Simulation summary

Compound, Functional, Elastic stiffness constant C33 [GPa], Elastic stiffness constant C44 [GPa], Elastic stiffness constant C66 [GPa]
cyanospinel K₂Zn(CN)₄, vdW-DF-cx, 24.1, 3.4, 3.4